YSc$_2$N$_3$ [P4/nmm], (100) face, 6.5 Å thick film; GGA-PBEsol; E$_{surf}$: 2.3 J/m^2
CaInBr$_3$ [Cmcm], (110) face, 8.0 Å thick film; HSE; average nearest-neighbor distance: 2.886 Å; geometric slab thickness excluding atomic radii: 6.876 Å; shortest interatomic distance: 2.803 Å
Ti2Mo3Si4 [P21/c]; HSE12s+SOC; calculated bandgap: 0.0 eV
AlGeO$_3$ [P$\bar{3}$1m], (10$\bar{1}$0) face, 4.2 Å thick film; r²SCAN; electron affinity: 3.3 eV
Pt$_3$PdNi$_4$ [P4mm], Cu substitutional on Ni (Cu$_{\mathrm{Ni}}$) (site 2 of 4), 12.5% Cu-doped; GGA-PBEsol; density of states within about 0.4 eV of the Fermi energy: 1.412 states/eV per atom; spin polarisation in the vicinity of the Fermi level: -37.11 %; total spin moment per cell: 7.16 μB; largest single-site spin moment (m$_{max}$): 0.803 μB
Zn$_3$Mo$_2$O$_9$ [P2$_1$/m], Bi substitutional on Mo (Bi$_{\mathrm{Mo}}$) (site 2 of 2), substituted fraction x = 1/4; GGA-PBEsol (remark: doubtful); calculated largest energy gap near the Fermi level: 1.357 eV
Ba3HfZrO7 [Cmcm]; r²SCAN; calculated bandgap: 3.9 eV
MgLaAg2 [P63/mmc], (11-20) surface, 9.6 Å film; WC; WF: 3.0 eV